Computed values

Sn3Ge5C2 [Imm2], -1.5% biaxial strain in the (001) plane; revPBE+D3(BJ) (remark: doubtful: the k-mesh, or the interpolation on it, may be too coarse); near-Fermi-level density of states (DOS, window half-width ≈ 0.2 eV) 0.160 states/eV per atom
BN, sheet, +1% biaxial strain in its plane; PET-MAD-S 1.6 (machine-learned potential) (remark: without LO-TO splitting); maximum zone-center phonon frequency (no LO-TO splitting) 1183 1/cm
Cs2SnCdI6 [P4/m], +1.5% biaxial strain in the (100) plane; GGA-PBE; volume 46.8 Å^3/atom
ordered SrZr$_{0.5}$Ti$_{0.5}$O$_3$ [P4/mmm]; HSE06; theoretical minimum direct band gap 3.640 eV
ordered Sc$_{0.5}$Al$_{0.5}$N [P3m1]; PET-OMat-S (machine-learned potential); enthalpy of formation -1.49 eV per atom
Ta [Im-3m], at 20 GPa; GGA-PBE; cell parameter a 3.221 Å; density 17.98 g/cm3; ⟨d$_{NN}$⟩ 2.790 Å; minimum distance from Ta to its nearest neighbors 2.790 Å; first-shell Ta bond distance (max.) 2.790 Å; volume change -8.296 % [expt.: Ta (Im-3m) at ambient pressure: density 16.7 g/cm³; Ta (cI2, Im-3m) at ambient pressure: a = 3.298 Å]
BaTiTe$_2$H$_2$ [Pmm2]; GLLB-SC; hole conductivity effective mass (directional harmonic mean) 0.359 mₑ
TiTaAl$_2$ [Pmmm], at 1.5 GPa; SevenNet-0 (machine-learned potential); lowest zone-center optical phonon frequency (negative if imaginary) 81.10 1/cm
ordered PtSe$_{1.5}$Te$_{0.5}$ [P-3m1]; LDA; theoretical energy gap 0.00 eV
LiSb2 [Pa-3]; PW91 (remark: doubtful: it includes the strain energy of another functional's geometry); enthalpy of formation 0.09 eV per atom
HfMo$_2$Se$_5$Te, sheet; GGA-PBE; near-Fermi-level density of states (DOS, window half-width ≈ 0.2 eV) 0.245 states/eV per atom
YAlN$_2$ [P4/mmm]; GGA-PBEsol; density 5.003 g/cm3; ⟨d$_{NN}$⟩ 2.277 Å; cell parameter a 3.239 Å; unit cell dimension c 4.553 Å; ⟨d⟩ from the Y site to its 6 NNs 2.286 Å
sulvanite-type Cu$_3$TaSe$_4$, +1.6% uniaxial strain along [111]; r²SCAN; volume 22.9 Å^3/atom
ordered AlAs$_{0.75}$Sb$_{0.25}$ [R3m]; PET-OMAD-S (machine-learned potential) (remark: without LO-TO splitting); maximum zone-center phonon frequency (no LO-TO splitting) 362 1/cm
Cs2LiIrC6N6 [Fm-3m]; HSE06@PBE; theoretical energy gap 6.62 eV
Mn$_6$Ga$_2$CN [P4/mmm]; GGA-PBE; cell parameter a 3.791 Å; unit cell dimension c 7.581 Å; density 7.546 g/cm3; ⟨d$_{NN}$⟩ 2.045 Å; minimum distance from Mn to its nearest neighbors 1.879 Å; first-shell Mn bond distance (max.) 1.911 Å